{"compound": "ScNiB", "space_group": "Cmcm", "system": "no spin", "method": "r2SCAN meta-GGA", "ρ [g/cm^3]": 5.27, "E_coh [eV per atom]": 5.46, "DOS(EF) [per eV per atom]": 0.55}
{"compound": "silicon dioxide", "space_group": "P-4m2", "measured": "SiO2 (amorphous, fused quartz glass): density = 2.2 g/cm³ (293 K); SiO2 (phase not stated): cohesive energy = 6.25 eV per atom (from heats of formation and atomization)", "method": "DFT (PBE)", "ρ [g/cm^3]": 1.59, "energy relative to the most stable decomposition products [meV atom⁻¹]": 25, "E_coh [eV per atom]": 6.36}
{"compound": "BiInBr4", "space_group": "I41/a", "method": "optB86b-vdW", "ρ [g/cm^3]": 4.94, "energy relative to the most stable decomposition products [meV atom⁻¹]": 84}
{"compound": "ScBN2", "space_group": "R-3m", "method": "r2SCAN meta-GGA", "ρ [g/cm^3]": 2.96, "energy relative to the most stable decomposition products [meV atom⁻¹]": 226, "E_coh [eV per atom]": 6.50}
{"compound": "Mn2PtGa2", "space_group": "Cmmm", "method": "r2SCAN+rVV10", "ρ [g/cm^3]": 10.20, "energy relative to the most stable decomposition products [meV atom⁻¹]": 60, "E_coh [eV per atom]": 4.26, "DOS(EF) [per eV per atom]": 0.38}
{"compound": "aluminum thallium sulfate", "space_group": "P-3m1", "method": "r2SCAN meta-GGA", "ρ [g/cm^3]": 4.06, "energy relative to the most stable decomposition products [meV atom⁻¹]": 36, "E_coh [eV per atom]": 4.68}
{"compound": "Sr2Fe3O6Cl", "space_group": "Fmm2", "method": "r2SCAN meta-GGA", "ρ [g/cm^3]": 3.57, "energy relative to the most stable decomposition products [meV atom⁻¹]": 26, "E_coh [eV per atom]": 5.22}
{"compound": "Sb", "space_group": "P63/mmc", "measured": "Sb (R-3m): density = 6.62 g/cm³ (as-cast), cohesive energy = 62.7 kcal/mol", "method": "DFT (PBE)", "ρ [g/cm^3]": 7.36, "energy relative to the most stable decomposition products [meV atom⁻¹]": 284, "E_coh [eV per atom]": 2.41, "DOS(EF) [per eV per atom]": 0.67}
{"compound": "CsSrCrUO6", "space_group": "F-43m", "method": "r2SCAN meta-GGA", "ρ [g/cm^3]": 7.16, "energy relative to the most stable decomposition products [meV atom⁻¹]": 148, "E_coh [eV per atom]": 5.67}
{"compound": "Y4Pt3", "space_group": "I-43d", "method": "DFT (PBE)", "ρ [g/cm^3]": 9.32, "energy relative to the most stable decomposition products [meV atom⁻¹]": 39, "E_coh [eV per atom]": 5.85, "DOS(EF) [per eV per atom]": 0.43}
{"compound": "RbSr2ReO6", "space_group": "P-1", "method": "r2SCAN meta-GGA", "ρ [g/cm^3]": 5.90, "E_coh [eV per atom]": 5.34}
{"compound": "Ca3Cr2O4Br2", "space_group": "I4/mmm", "method": "r2SCAN+rVV10", "ρ [g/cm^3]": 4.27, "E_coh [eV per atom]": 5.17}
{"compound": "Hf2RhIn8", "space_group": "P4/mmm", "method": "r2SCAN meta-GGA", "ρ [g/cm^3]": 9.56, "energy relative to the most stable decomposition products [meV atom⁻¹]": 72, "E_coh [eV per atom]": 3.63, "DOS(EF) [per eV per atom]": 0.41}
{"compound": "KNa4F5", "space_group": "R-3m", "method": "r2SCAN+U", "ρ [g/cm^3]": 2.82, "energy relative to the most stable decomposition products [meV atom⁻¹]": 23}
{"compound": "Na4NiPd3F12", "space_group": "R3", "method": "r2SCAN+U", "ρ [g/cm^3]": 4.41, "energy relative to the most stable decomposition products [meV atom⁻¹]": 18}
{"compound": "B2H2S3", "space_group": "P-1", "method": "r2SCAN+D4", "ρ [g/cm^3]": 1.83, "energy relative to the most stable decomposition products [meV atom⁻¹]": 99}